- C₄H₁₂I₄N₂ (P1̄), at 6 gigapascals: DD-r2SCANH theoretical bandgap energy 3.01 eV
- Ni2BrCl3 (P1), P1 order with 50% unlike pairs: DFT (r2SCAN) theoretical bandgap energy 0.30 eV
- TiV₂W (Immm): DFT-PBEsol theoretical bandgap energy 0.00 eV
- HgCd₂Te₃ (Imm2): MN15 theoretical bandgap energy 1.64 eV
- PbSiAs₂ (I4̄2d), cell parameters taken from CdSiAs₂: DFT-PBEsol theoretical bandgap energy 0.00 eV
- LaAlTeSe (Pm), ε_[010] = -0.75%, uniaxial: hybrid DFT (HSE06) theoretical bandgap energy 0.69 eV
- HfZr₂Pd₄Ge₂Si₂ (Immm): DFT (r2SCAN) theoretical bandgap energy 0.00 eV
- Ga₃BP₂Sb₂ (Cm): DFT-PBEsol (remark: doubtful: it relaxed to a cell whose proportions differ from the given one's by over 8%) theoretical bandgap energy 0.00 eV